Computed values

## surface reaction HCOOH_ads → HCOO_ads + H_ads on Mo(110) with 5.3 × 10¹⁴ cm⁻² of preadsorbed I, 1.12 nm² cell
RPBE//rev-vdW-DF2 results
remark: the layer rearranges into a higher form than its reference, and a lower one may exist; the top lies below the separated reactants or products
reverse activation barrier from the separately adsorbed products: 1.26 eV
energy of the transition state less that on the clean surface, both relative to the gas: 0.52 eV

## SiH2Cl2* → SiHCl2* + H* over RuSi(110) in the CsCl structure type, Ru/Si-terminated, carrying 3.1 PF3/nm², 0.97 nm² cell
rev-vdW-DF2 results
remark: this method missed its lab check on clean surfaces' barriers
reverse activation barrier from the separately adsorbed products: 0.45 eV
energy of the transition state relative to the gas-phase reactant: -1.02 eV
energy of the transition state less that on the clean surface, both relative to the gas: 0.38 eV